Computed values

Formula; Symmetry; System; Functional; Remark; Result
hexagonal trisilicon tetranitride; P63/m; β-Si3N4-type phase, compressive loading in the [0001] direction, remaining stresses relaxed to zero; r²SCAN; "on a k-mesh that may miss the band edges; past the peak, where the crystal may have given way; past the first instability in r2SCAN"; computed band gap (at 26% compressive strain) 0.00 eV
cubic elemental silicon; Fd-3m; cleavage through a sheet of As on Si sites in the (111) plane, arsenic sheet concentration 1.95/nm², equivalent to 1 in every 4 primitive planar cells, neutral supercell, split at an interlayer distance of 2.36 Å; r²SCAN; on a k-mesh that may miss the band edges; computed band gap (rigidly separated, far apart) 0.52 eV
Al2O3; R-3c; cleavage on the (0001) plane, corundum-type structure, cut between atomic planes 0.48 Å apart, with Al outermost on both sides; r²SCAN; on a k-mesh that may miss the band edges; "computed band gap (at a rigid opening of 1.05 Å) 3.27 eV; computed band gap (at a rigid opening of 1.4 Å) 2.10 eV; computed band gap (at a rigid opening of 1.9 Å) 1.07 eV; computed band gap (at a rigid opening of 2.6 Å) 0.41 eV; computed band gap (at a rigid opening of 3.6 Å) 0.19 eV"
cubic lithium fluoride; Fm-3m; cleavage on the (110) plane, cleavage across an interplanar gap of 1.41 Å, exposing Li and F atoms on each side; r²SCAN; on a k-mesh that may miss the band edges; "computed band gap (at a rigid opening of 0.15 Å) 10.06 eV; computed band gap (at a rigid opening of 0.3 Å) 9.71 eV; computed band gap (at a rigid opening of 0.45 Å) 9.29 eV; computed band gap (at a rigid opening of 0.56 Å) 8.97 eV; computed band gap (at a rigid opening of 0.6 Å) 8.85 eV; computed band gap (at a rigid opening of 0.8 Å) 8.27 eV"
gallium monoarsenide; F-43m; ordered alloy with P on 1 of 8 As sites, electrically neutral F-43m cell of Ga8As7P, tensile test along [111], fully relaxed apart from the imposed strain; HSE06 on r2SCAN geometries; on a coarse k-mesh that may miss the band edges; band gap (from the highest filled to the lowest empty level, so zero if the guest adds carriers, at r2SCAN's highest stress) 0.23 eV
aluminium nitride; P63mc; ordered alloy with Sc on 1 of 8 Al sites, hexagonal wurtzite, P3m1-symmetric Al7ScN8 cell with no net charge, shear deformation in the (10-10)[-12-10] system, otherwise stress-free; HSE06 on r2SCAN geometries; on a coarse k-mesh that may miss the band edges; band gap (from the highest filled to the lowest empty level, so zero if the guest adds carriers, at r2SCAN's highest stress) 4.75 eV
Σ29 (520)[001] symmetric tilt grain boundary in diamond-cubic C; -; -; GGA-PBEsol; from thin grains and few k-points, so it can be tenths of an eV off; computed band gap 3.72 eV
the Σ19 (532)[-111] symmetric tilt grain boundary in diamond-cubic Ge; -; -; HSE; "from thin grains and few k-points, so it can be tenths of an eV off; a lower structure may exist; may depend on the cell's size"; "computed band gap 0.72 eV; highest occupied level relative to the bulk valence band maximum -0.19 eV; lowest empty level relative to the bulk conduction band minimum -0.18 eV"